First-principles data

[PBEsol] MgCd2HgSe4 (I-42m, tetragonal), Hg-site Ga, 1 in 5: calculated widest gap near the Fermi level = 0.610 eV, calculated gap between filled and empty levels = 0.000 eV
[v2-sregTM] ZnGePAs (Cc, monoclinic): hole mass (harmonic mean over directions) = 0.176 m_e
[PET-OMat-S (machine-learned potential)] alpha-ThSi2-type lanthanum digermanide, Ge-site As, 1 in 20: substitution energy = -0.33 eV
[PBEsol+DMFT] Cs2SrMnBr6 (P-3m1, trigonal): largest lasting moment of a d shell in the paramagnet = 4.872 μB, largest instantaneous moment of a d shell = 4.885 μB
[SevenNet-0 (machine-learned potential)] FePtNi (C2): formation energy = -0.15 eV per atom
[HSE06] zinc-blende BeSe (F-43m), Bi substituting for Be, 1 in 27 (remark: doubtful): substitution energy = 5.81 eV
[optB88-vdW] In10Sn4Bi (100) (I4/m, tetragonal), 11.2 Å film: work function = 4.12 eV
[PBEsol] Cs2NaTiCl6, (110) film, about 11 Å thick, with F for the outermost Cl: magnetic moment = 0.10 μB per atom
[WC] Mg3Y3CuZnGa (P3), neutral Y interstitial, 27-atom cell, from the pure elements (remark: doubtful: it includes the strain energy of another functional's geometry): formation energy = 2.83 eV
[PET-OMAD-S (machine-learned potential)] TiRhGe (10-10) (P6_3/mmc, hexagonal), 11.2 Å film: surface energy = 1.95 J/m²
[HSE06] Hf2FePtSb2 (110) (I-42d, tetragonal), 10.9 Å film (remark: doubtful: it includes the strain energy of another functional's geometry): surface energy = 1.78 J/m²
[MACE-MPA-0 (machine-learned potential)] SnSbO2Cl (Cmcm, orthorhombic): volume = 18.5 Å³ per atom
[optB88-vdW] TaPd6Bi (P4/mmm): density of states within about 0.4 eV of the Fermi level = 0.550 states/eV per atom
[MACE-MPA-0 (machine-learned potential)] Mn12W2CrFe (Imm2, orthorhombic): volume = 11.9 Å³ per atom
[PBEsol+D3] Ga5AlN6 (C222, orthorhombic), neutral vacancy on the N sublattice (next to 1 Al and 3 Ga), 24-atom cell, from the pure elements (remark: doubtful: it includes the strain energy of another functional's geometry): formation energy = 4.57 eV
[MS1] Hf2Pt2GaBi (I-42d, tetragonal): calculated band gap = 0.94 eV
[r2SCAN] ZnAlGaSe2S2 (P222, orthorhombic): shear modulus (Hill average) = 32.06 GPa, Young's modulus (Hill average) = 80.61 GPa, Poisson's ratio (Hill average) = 0.257, longitudinal speed of sound in a polycrystal = 4.892 km/s, transverse speed of sound in a polycrystal = 2.797 km/s, elastic Debye temperature = 329.1 K
[r2SCAN] Ca2Cu4GeAs3 (C222, orthorhombic), As-site P (4-fold site), 1 in 9: lattice constant a = 5.777 Å, lattice constant b = 5.790 Å, lattice constant c = 10.33 Å, mean distance from the doped site to its 4 nearest neighbours = 2.378 Å, change in volume per atom = -0.875 %
[HSE12s] Bi5SbS3Te6, sheet: calculated widest gap near the Fermi level = 1.081 eV, calculated gap between filled and empty levels = 1.081 eV
[vdW-DF3-opt1] V2CuGa (001) (P2_1/m, monoclinic), 8.3 Å film: work function = 5.18 eV
[HSE06] LiLuNiSn (F-43m, cubic), Lu-site Sr, 1 in 8: calculated widest gap near the Fermi level = 0.438 eV, calculated gap between filled and empty levels = 0.000 eV
[PBEsol] Ti6VSb2 (P-62m, hexagonal), neutral vacancy on the Sb sublattice, 27-atom cell, from the pure elements: formation energy = 3.58 eV
[PBEsol] BaAg2VSe3S (P1, triclinic): volume = 24.4 Å³ per atom
[HSE06] Co3CuAl2 (110) (P4mm, tetragonal), 5.9 Å film: magnetic moment = 0.84 μB per atom
[PBEsol] Y3Ge2Si2 (C2/m): lowest optical phonon at the zone centre (negative if imaginary) = 112.6 cm⁻¹
[r2SCAN] GdCu, (110) surface slab, about 12 Å thick: magnetic moment = 3.83 μB per atom
[HSE06] RuIr4 (10-11) (R-3m, rhombohedral), 4.7 Å film: work function = 5.42 eV
[BEEF-vdW] Sr2Ir3AgSn4 (P-4m2), Cu substituting for Ag, 1 in 4: density of states within about 0.4 eV of the Fermi level = 0.607 states/eV per atom
[rVV10] boron monoselenide (Fmm2, orthorhombic), two-dimensional crystal, 3 layers: ionization energy = 5.39 eV
[HSE06] Y3Pt2AgIn3 (P-62m), (10-10) surface, 20.0 Å film: work function = 3.42 eV
[r2SCAN] Cu2HgSnTe4 (Fmm2): calculated band gap = 0.00 eV
[r2SCAN] Hf4CuZn (P4/mmm): lattice constant a = 3.177 Å, lattice constant c = 11.26 Å, density = 12.32 g/cm³, mean distance to the nearest neighbour = 2.861 Å, shortest distance between two atoms = 2.836 Å